DFT results

crystal  space group  system  method  density of states within about 0.2 eV of the Fermi energy [states/eV per atom]
Mo3Al5  Cmmm  with the lattice vectors of Ta3Al5  BEEF-vdW  0.826